Simulation summary

Task: estimate the DFT (r2SCAN) result for LiCa2NF2 (Immm).
Answer: formation enthalpy -2.52 eV per atom

Q: What does DFT (r2SCAN) give for SrFeAsH (P4/nmm)?
A: The formation enthalpy is -0.71 eV per atom.

Q: What does DFT (r2SCAN) give for BaPd2Cd2 (I4/mmm)?
A: The formation enthalpy is -0.51 eV per atom.

Q: What does r2SCAN+rVV10 give for CrSnO2F (P4mm)?
A: The formation enthalpy is -2.10 eV per atom.

Task: estimate the DFT (r2SCAN) result for Ca2MgTl3 (P4/mmm).
Answer: formation enthalpy -0.37 eV per atom

Task: estimate the rev-vdW-DF2 result for hexagonal HgO.
Answer: formation enthalpy -0.39 eV per atom
In experiments on it, the formation enthalpy is -90.18 kJ/mol (trigonal, 298.15 K).

Task: estimate the DFT (r2SCAN) result for AgAuF2 (I-42d).
Answer: formation enthalpy -0.72 eV per atom

Q: What does DFT (r2SCAN) give for Ac2Cu2Se (R-3m)?
A: The formation enthalpy is -0.96 eV per atom.

Q: What does r2SCAN+D4 give for PoO2 (Fm-3m)?
A: The formation enthalpy is -1.09 eV per atom.
When it is measured, the formation enthalpy is -60 kcal/mol (298 K).

Q: What does HSE06+D3 give for Hg3HfCl6 (C2/m)?
A: The formation enthalpy is -1.31 eV per atom.

Q: What does DFT (r2SCAN) give for PbF2 (P63mc)?
A: The formation enthalpy is -2.51 eV per atom.
In the lab, PbF2 (orthorhombic, Pnma) shows a formation enthalpy of -677 kJ/mol.

Task: estimate the DFT (r2SCAN) result for CdGa2I2Br6 (P-3).
Answer: formation enthalpy -0.86 eV per atom

Q: What does r2SCAN+rVV10 give for YSeS (P4/nmm)?
A: The formation enthalpy is -1.93 eV per atom.

Q: What does DFT (r2SCAN) give for ScMo2B4 (Immm)?
A: The formation enthalpy is -0.71 eV per atom.

Task: estimate the DFT (r2SCAN) result for Ba2FeIO6 (Cm).
Answer: formation enthalpy -1.84 eV per atom

Task: estimate the DFT (r2SCAN) result for IrN (F-43m).
Answer: formation enthalpy 0.75 eV per atom

Q: What does DFT (r2SCAN) give for LuMgPd2 (P4/mmm)?
A: The formation enthalpy is -0.83 eV per atom.

Task: estimate the r2SCAN+rVV10 result for Hg3Ga2Te5I2 (Amm2).
Answer: formation enthalpy -0.32 eV per atom

Q: What does DFT (r2SCAN) give for RbTcO3 (Pm-3m)?
A: The formation enthalpy is -1.69 eV per atom.

Task: estimate the DFT (r2SCAN) result for LiVN2 (R-3m).
Answer: formation enthalpy -0.93 eV per atom

Task: estimate the DFT (r2SCAN) result for VW8AlSi2 (P42/mmc).
Answer: formation enthalpy -0.15 eV per atom

Task: estimate the DFT (r2SCAN) result for Rb3AuHfF6 (P4/mbm).
Answer: formation enthalpy -3.02 eV per atom

Task: estimate the DFT (r2SCAN) result for NbIrSb (F-43m).
Answer: formation enthalpy -0.43 eV per atom

Task: estimate the DFT (r2SCAN) result for Y3PbC (Pm-3m).
Answer: formation enthalpy -0.71 eV per atom